Relaxed structures from a DFT study of the gas-phase reaction Hf(CH3O)(MeCp)2(CH3) + Si(NH2)4 → Hf(CH3O)(MeCp)(CH3)(NH2) + Si(NH2)3(cyclo[C(CH3)CHCHCHCH]); second reactant: a molecular model of an amino group, surface modeled: silicon nitride

They can include metastable forms and fragments. Learned potentials proposed many of the starting structures.

A free molecule (8 C, 15 H, 1 Hf, 1 N and 1 O atoms, singlet), relaxed in ωB97X-D3(BJ):
26
pbc="F F F"
Hf -0.543 0.51 0.482
C -0.584 -0.855 2.267
H 0.223 -1.609 2.252
H -1.539 -1.397 2.38
H -0.444 -0.251 3.183
C 1.621 -1.778 -0.984
H 1.835 -2.535 -1.756
H 1.682 -2.275 -0.003
H 2.415 -1.018 -1.03
C 0.265 -1.162 -1.198
C -0.013 0.036 -1.909
H 0.73 0.675 -2.39
C -1.413 0.27 -1.867
H -1.933 1.122 -2.304
C -2.006 -0.781 -1.126
H -3.067 -0.885 -0.894
C -0.972 -1.662 -0.713
H -1.099 -2.562 -0.113
C 2.402 1.968 0.599
H 2.829 1.685 -0.381
H 3.078 1.595 1.388
H 2.382 3.071 0.656
O 1.121 1.442 0.76
N -2.051 1.858 0.823
H -1.948 2.633 1.468
H -2.971 1.907 0.412

The products' complex (14 C, 28 H, 1 Hf, 4 N, 1 O and 1 Si atoms, singlet), relaxed in ωB97X-D3(BJ):
49
pbc="F F F"
Hf 1.039 -0.393 -0.637
C 0.988 -2.322 0.588
H 1.921 -2.891 0.422
H 0.157 -2.996 0.309
H 0.916 -2.163 1.677
C 2.457 1.294 -3.367
H 3.35 1.47 -2.751
H 1.768 2.138 -3.213
H 2.769 1.307 -4.425
C 1.801 -0.013 -3.018
C 2.447 -1.195 -2.574
H 3.516 -1.305 -2.396
C 1.467 -2.199 -2.375
H 1.648 -3.212 -2.02
C 0.207 -1.645 -2.693
H -0.751 -2.159 -2.621
C 0.413 -0.299 -3.088
H -0.359 0.405 -3.402
C -2.062 1.143 3.519
H -2.642 0.733 4.362
H -1.002 1.161 3.818
H -2.373 2.188 3.377
C -2.271 0.298 2.252
C -3.66 0.247 1.715
H -4.269 1.126 1.494
C -4.032 -1.044 1.498
H -4.974 -1.381 1.06
C -2.953 -1.918 1.949
H -2.965 -3.01 1.911
C -1.939 -1.143 2.422
H -1.011 -1.521 2.856
C 4.13 0.606 -0.174
H 4.673 0.267 0.728
H 4.33 1.688 -0.296
H 4.58 0.086 -1.043
O 2.77 0.356 -0.058
N -1.345 -0.31 -0.392
H -1.839 -1.102 0.002
H -1.789 -0.059 -1.266
Si -1.135 1.057 0.754
N 0.06 1.702 -0.66
H -0.403 2.01 -1.507
H 0.7 2.442 -0.394
N 0.428 0.585 1.48
H 1.17 1.267 1.561
H 0.423 0.002 2.302
N -1.962 2.567 0.751
H -2.734 2.784 1.356
H -1.658 3.354 0.205
